According to HSE06-D3//r²SCAN+rVV10, Si(nPr)Cl3 adsorbed on amorphous Al2O3 with 7.2 OH per nm² (molecular adsorption, coverage 0.90 nm⁻²) (remark: not checked against measurements; one small patch, and a learned potential made the glass; the surface is metastable, as it has a lower form; at best metastable, as a reacted form is lower in r2SCAN+rVV10; a bond of the surface opens) has an E$_{ad}$ (negative values indicate attraction to the surface) of -1.09 eV.
According to ωB97M-V//PBE0-D3(BJ), the gas-phase reaction Mo(CO)5(CNMe) → Mo(CO)5 + CNMe (CNMe: methyl isocyanide) (remark: this method missed its lab check) has a bond dissociation enthalpy, ΔH_298 of 171.2 kJ/mol, a reaction Gibbs energy, Δ$_{r}$G, at T = 298 K and p = 1 bar of 125 kJ/mol, a reaction Gibbs energy, Δ$_{r}$G, at T = 500 K and p = 1 bar of 91 kJ/mol and a reaction Gibbs energy, Δ$_{r}$G, at T = 700 K and p = 1 bar of 57 kJ/mol.
According to ωB97M-V//ωB97X-D3(BJ), the electron-induced cleavage of a free MgH(NH$_{2}$) molecule into neutral MgH, the NH$_{2}$⁺ fragment ion and 2 outgoing electrons (remark: not checked against measurements) has a thermodynamic energy threshold E$_{thr}$ at 0 K of 14.79 eV.
According to LAK on r²SCAN geometries, an O atom (neighbours Ga at 1.80 Å (which has 4 O), In at 2.16 Å (5 O), In at 2.25 Å (4 O); 3.26 Å from the defect) at an O vacancy (charge +1; the missing O was bonded to 1 In and 2 Zn; nearest metals In at 1.9 Å, Zn at 2.4 Å, Zn at 2.7 Å, Ga at 3.2 Å and Ga at 3.4 Å) in reduced-density amorphous InGaZnO$_{4}$ (ρ = 4.75 g cm⁻³) (remark: not checked against measurements; a learned potential made the glass; this form is never the stable one in HSE06) has a ¹⁷O isotropic hyperfine coupling constant of -65.2 MHz, a smallest-magnitude principal value of the ¹⁷O hyperfine tensor of -54.8 MHz, a ¹⁷O hyperfine principal value (intermediate in magnitude) of -55.4 MHz and a ¹⁷O HFC tensor principal value of greatest magnitude of -85.4 MHz.
According to r2SCAN meta-GGA, InP$_{3}$ (space group R$\bar{3}$m) has an a$_{hex}$ of 7.485 Å and a cell dimension c referred to hexagonal axes of 10.084 Å.
At the LAK on r²SCAN geometries level, an O atom (bonded to 3 Ga; 3.43 Å from the defect) at an O vacancy holding two H (charge 0; as two H on metals; the missing O was bonded to 1 In and 3 Ga; nearest metals Ga at 2.1 Å, Ga at 2.1 Å, In at 2.3 Å, Ga at 2.8 Å and In at 3.5 Å) in a-InGaO (In:Ga = 1:5) (remark: such values missed their lab check; a learned potential made the glass) shows a ¹⁷O NMR quadrupolar coupling parameter C_Q of 4.14 MHz.
At the RPBE + transition-state theory with r²SCAN vibrations level, Pt2Si (space group I4/mmm) (stoichiometric crystal) (remark: the same calculation in r2SCAN missed its lab check on diffusion in compounds; a lower path may exist) shows an E$_{a}$ of Pt net-transport diffusivity (not tracer) at 300 °C, ⊥ c of 2.15 eV, a log10 D of Pt (D in cm²/s, net transport, not tracer) at 100 °C, perpendicular to the c axis of -31.0, a log10 D of Pt (D in cm²/s, net transport, not tracer) at 300 °C, perpendicular to the c axis of -20.9 and a log10 D of Pt (D in cm²/s, net transport, not tracer) at 400 °C, perpendicular to the c axis of -18.0.
At the scalar-relativistic LDA level, the S + Zr system (two neutral atoms in free space) (lowest-energy spin-unrestricted solution found) (remark: unlike r2SCAN's) shows a twice the total spin projection (2S_z) at 1.1 Å of 2, a twice the total spin projection (2S_z) at 1.2 Å of 2, a twice the total spin projection (2S_z) at 1.3 Å of 2, a twice the total spin projection (2S_z) at 1.4 Å of 0.00, a twice the total spin projection (2S_z) at 1.5 Å of 0.00 and a twice the total spin projection (2S_z) at 1.6 Å of 0.00.